Crystal	Space group	Case	Theory	Remark	Result
TiNbB4	Immm	-	DFT-PBE	doubtful: it includes the strain energy of another functional's geometry	ΔE_mix vs. P6/mmm TiB2 and P6/mmm NbB2 -14.53 meV/atom
Hg4TiGeSe8	C2	neutral vacant Se site (VSe) (site 3 of 4), simulation box of 28 atoms	DFT-r2SCAN	-	calculated largest spacing between adjacent energy levels near the Fermi level 1.212 eV; calculated gap between the highest occupied and lowest unoccupied levels 1.212 eV